compound & space group & functional & remark & heat of formation [eV per atom] & observed \\
\hline
In$_2$GaP$_2$As & Imm2 & DFT (PBEsol) & - & -0.25 & - \\
PtPdNiSi$_6$ & Imm2 & DFT (PBEsol) & - & -0.40 & - \\
sodium acid sulfate & P2$_1$/c & DFT (r2SCAN) & - & -1.66 & NaHSO4 (P-1): formation enthalpy -1125.5 kJ/mol (298 K) \\
CsCd$_4$P$_3$ & R$\bar{3}$m & DFT (r2SCAN) & - & -0.30 & - \\
Li$_2$AgBi & Cmcm & PBEsol+D3 & - & -0.29 & - \\
Ge2N2O & Cmc21 & PW91 & doubtful: it includes the strain energy of another functional's geometry & -0.49 & - \\
Hf$_2$AlC$_3$ & P$\bar{3}$m1 & revPBE & doubtful: it includes the strain energy of another functional's geometry & -0.42 & - \\
Ge2FeTaO6 & P4/mmm & DFT (PBEsol) & - & -1.52 & - \\